Calculations on a bilayer of MoSSe (S-Mo-Se from the bottom) on MoSSe (Se-Mo-S from the bottom) sliding from AbA BcB to AbA CaC stacking (with -2% biaxial strain applied, stacking notation starts at the bottom, capitals mark anions) with r2SCAN+rVV10 (remark: not checked against measurements) yield a sliding barrier per area of 1.689 meV/Å², a peak interlayer shear stress of 466 MPa, a 2D elastic constant C11 of one layer of 152.8 N/m and a 2D elastic constant C12 of one layer of 35.0 N/m.
Calculations on a bilayer of BiTeCl (Te-Bi-Cl from the bottom) on BiTeCl (Cl-Bi-Te from the bottom) sliding from AcB CaB to AcB AbC stacking (site order: bottom to top, uppercase = anion) with r2SCAN+rVV10 (remark: not checked against measurements) yield a sliding barrier per area of 1.358 meV/Å², a peak interlayer shear stress of 281 MPa, a 2D elastic constant C11 of one layer of 33.0 N/m and a 2D elastic constant C12 of one layer of 8.3 N/m.